Computed values

Task: estimate the ωB97X-D3(BJ) result for gaseous IrClBr3 (name: tribromochloroiridium) (remark: a ground state's spin is unsure).
Answer: largest Br–Ir–Cl bond angle 145 °